{"formula": "Ni substituting for Ru at the Σ3 (112)[1-10] symmetric tilt grain boundary in CsCl-type RuAl", "case": "2.29 solute atoms per nm²", "xc": "PBEsol + Landauer transport", "remark": "the same calculation in r2SCAN missed its lab check on pure metals' clean boundaries; the solute hardly binds there; the solute's site lies off the boundary plane; may not be converged", "solute-induced increase in specific grain boundary resistance [fΩ m²]": 0.21, "AR [fΩ m²]": 0.832, "mean probability of electron backscattering at the interface [%]": 53.2, "area-normalized Landauer conductance [×10¹⁵ S/m²]": 0.6397}
{"formula": "P at the Σ11 (113)[1-10] symmetric tilt grain boundary in fcc Rh", "case": "interstitial, 2.78 solute atoms per nm²", "xc": "r2SCAN + Landauer transport", "remark": "this method missed its lab check on pure metals' clean boundaries; may not be converged", "solute-induced increase in specific grain boundary resistance [fΩ m²]": 0.094, "AR [fΩ m²]": 0.288, "mean probability of electron backscattering at the interface [%]": 40.5, "area-normalized Landauer conductance [×10¹⁵ S/m²]": 1.405}
{"formula": "Co at the (20-21)[1-210] symmetric tilt grain boundary in hcp Ru", "case": "substituting for Ru, 1.39 solute atoms per nm²", "xc": "r2SCAN + Landauer transport", "remark": "this method missed its lab check on pure metals' clean boundaries; what a magnetic solute adds depends strongly on the functional; the functionals differ on the solute's moment; may not be converged", "solute-induced increase in specific grain boundary resistance [fΩ m²]": 0.024, "AR [fΩ m²]": 0.490, "mean probability of electron backscattering at the interface [%]": 42.4, "area-normalized Landauer conductance [×10¹⁵ S/m²]": 0.8650}
{"formula": "Ti substituting for Al at the (211) twin boundary in θ-CuAl2", "case": "solute concentration per unit boundary area: 1.36 nm⁻²", "xc": "r2SCAN + Landauer transport", "remark": "this method missed its lab check on pure metals' clean boundaries; may include another fault beside the boundary; may not be converged", "solute-induced increase in specific grain boundary resistance [fΩ m²]": 0.134, "AR [fΩ m²]": 1.05, "mean probability of electron backscattering at the interface [%]": 49.9, "area-normalized Landauer conductance [×10¹⁵ S/m²]": 0.4766}
{"formula": "Cu at the Σ5 (210)[001] symmetric tilt grain boundary in bcc Mo", "case": "replacing Mo, 1.13 solute atoms per nm²", "xc": "PBEsol + Landauer transport", "remark": "the same calculation in r2SCAN missed its lab check on pure metals' clean boundaries; may not be converged", "solute-induced increase in specific grain boundary resistance [fΩ m²]": -0.034, "AR [fΩ m²]": 0.874, "mean probability of electron backscattering at the interface [%]": 52.3, "area-normalized Landauer conductance [×10¹⁵ S/m²]": 0.5979}
{"formula": "interstitial B at the (011) twin boundary in MnP-type NiSi", "case": "1.51 solute atoms per nm²", "xc": "PBEsol + Landauer transport", "remark": "the same calculation in r2SCAN missed its lab check on pure metals' clean boundaries; may not be converged", "solute-induced increase in specific grain boundary resistance [fΩ m²]": 0.060, "AR [fΩ m²]": 1.84, "mean probability of electron backscattering at the interface [%]": 51.2, "area-normalized Landauer conductance [×10¹⁵ S/m²]": 0.2779}
{"formula": "C at the Σ11 (113)[1-10] symmetric tilt grain boundary in fcc Cu", "case": "interstitial, 1.18 solute atoms per nm²", "xc": "LAK + Landauer transport", "remark": "the same calculation in r2SCAN missed its lab check on pure metals' clean boundaries; may not be converged", "solute-induced increase in specific grain boundary resistance [fΩ m²]": 0.148, "AR [fΩ m²]": 0.215, "mean probability of electron backscattering at the interface [%]": 19.6, "area-normalized Landauer conductance [×10¹⁵ S/m²]": 0.9103}
{"formula": "Ni substituting for Al at the asymmetric 52.2° grain boundary (3 -4 0)/(2 -11 10) (Σ75) in CsCl-type NiAl", "case": "lowest arrangement found, 1.63 antisite atoms per nm²", "xc": "LAK + Landauer transport", "remark": "the same calculation in r2SCAN missed its lab check on pure metals' clean boundaries; includes any change in the boundary's own structure; may depend on the cell's size; may not be converged", "solute-induced increase in specific grain boundary resistance [fΩ m²]": 0.031}
{"formula": "Sc substituting for Al at the Σ11 (113)[1-10] symmetric tilt grain boundary in L12 Al3Sc", "case": "0.9 solute atoms per nm²", "xc": "r2SCAN + Landauer transport", "remark": "this method missed its lab check on pure metals' clean boundaries; may not be converged", "solute-induced increase in specific grain boundary resistance [fΩ m²]": -0.14, "AR [fΩ m²]": 1.60, "mean probability of electron backscattering at the interface [%]": 47.8, "area-normalized Landauer conductance [×10¹⁵ S/m²]": 0.2986}
{"formula": "P at the Σ3 (112)[1-10] symmetric tilt grain boundary in fcc Ir", "case": "interstitial, 5.52 solute atoms per nm²", "xc": "PBEsol + Landauer transport", "remark": "the same calculation in r2SCAN missed its lab check on pure metals' clean boundaries; the solute changed the boundary's structure; may not be converged", "solute-induced increase in specific grain boundary resistance [fΩ m²]": 0.071, "AR [fΩ m²]": 0.634, "mean probability of electron backscattering at the interface [%]": 56.0, "area-normalized Landauer conductance [×10¹⁵ S/m²]": 0.8843}
{"formula": "B at the Σ3 (111)[1-10] symmetric tilt grain boundary in bcc W", "case": "interstitial, 5.75 solute atoms per nm²", "xc": "r2SCAN + Landauer transport", "remark": "this method missed its lab check on pure metals' clean boundaries; may not be converged", "solute-induced increase in specific grain boundary resistance [fΩ m²]": 0.36, "AR [fΩ m²]": 1.83, "mean probability of electron backscattering at the interface [%]": 60.7, "area-normalized Landauer conductance [×10¹⁵ S/m²]": 0.3322}
{"formula": "substitutional W (on Ti) at the (113) twin interface in Strukturbericht C54 TiSi2", "case": "areal solute density 1.4 atoms/nm², lattice parameters ordered a < b < c", "xc": "r2SCAN + Landauer transport", "remark": "this method missed its lab check on pure metals' clean boundaries; the solute hardly binds there; the solute's site lies off the boundary plane; may not be converged", "solute-induced increase in specific grain boundary resistance [fΩ m²]": 0.25, "AR [fΩ m²]": 1.92, "mean probability of electron backscattering at the interface [%]": 53.5, "area-normalized Landauer conductance [×10¹⁵ S/m²]": 0.2792}
{"formula": "interstitial O at the (112)[1-10] symmetric tilt grain boundary in C11b MoSi2", "case": "solute concentration per unit boundary area: 1.22 nm⁻²", "xc": "PBEsol + Landauer transport", "remark": "the same calculation in r2SCAN missed its lab check on pure metals' clean boundaries; may not be converged; sensitive to the cell, as the crystal has few channels", "solute-induced increase in specific grain boundary resistance [fΩ m²]": 8.8, "AR [fΩ m²]": 22.5, "mean probability of electron backscattering at the interface [%]": 76.5, "area-normalized Landauer conductance [×10¹⁵ S/m²]": 0.03392}
{"formula": "Σ11 (113) symmetric tilt grain boundary about the [1-10] axis in fluorite CoSi2, with P substituting for Si", "case": "solute concentration per unit boundary area: 1.07 nm⁻²", "xc": "r2SCAN + Landauer transport", "remark": "this method missed its lab check on pure metals' clean boundaries; may not be converged", "solute-induced increase in specific grain boundary resistance [fΩ m²]": 0.15, "AR [fΩ m²]": 2.14, "mean probability of electron backscattering at the interface [%]": 63.1, "area-normalized Landauer conductance [×10¹⁵ S/m²]": 0.2954}